DFT results

With r2SCAN, we obtain for CaMg₂AsN [C2/m] a mean atomic volume of 21 Å³ per atom.